DFT results

formula & functional & net Bader charge of the adsorbate [e] & adsorption-induced work function change at a coverage of one adsorbate per 1.02 nm² [eV] & highest harmonic wavenumber of the adsorbate [cm^-1] \\
\hline
CHNH/Ru(0001) & rev-vdW-DF2 & -0.48 & -0.58 & 3341 \\